DFT results

* AlBe [P-6m2, hexagonal], P = 16 GPa: rev-vdW-DF2 volume per atom 11.2 Å3/atom